Simulation summary

rhombohedral CoNiSi4 [R-3m], neutral O_i center, 24-atom cell by WC -> density of states within about 0.4 eV of the Fermi level 0.178 states/eV per atom